Q: What does DFT (r2SCAN) give for Al diffusion along the coincidence interface of Ru(0001) with Ta-terminated WC-type TaN(0001) (domain-matched at 16:13 surface unit cells, 13.9° twist, TaN carrying strains of 2.2% and 2.2%) (remark: this method missed its lab check; an idealized interface)?
A: The energy change on segregation from the lowest-energy site in bulk Ru (negative if energetically favourable) is -0.33 eV.

Q: What does RPBE give for Ti diffusion along the Σ13 (31-40)[0001] symmetric tilt grain boundary in hcp Ru (remark: the same calculation in r2SCAN missed its lab check)?
A: The energy change on segregation from the lowest-energy site in bulk Ru (negative if energetically favourable) is -0.79 eV.

Q: What does RPBE give for Mg diffusion along the coincidence interface of Ru(0001) with Ti-terminated TiN(111) (domain-matched at 16:13 surface unit cells, 13.9° twist, TiN carrying strains of 0.3% and 0.3%) (remark: the same calculation in r2SCAN missed its lab check; an idealized interface)?
A: The energy change on segregation from the lowest-energy site in bulk Ru (negative if energetically favourable) is -0.30 eV.